DFT results

interstitial H in amorphous In-Al-Zn oxide (In:Al:Zn = 3:1:2) was studied in DD-PBE0 (remark: a learned potential made the glass; not checked against measurements), where its site-to-site standard deviation of the charge transition level ε(+1/-1) with the -1 state restricted to the hydride equals 0.21 eV.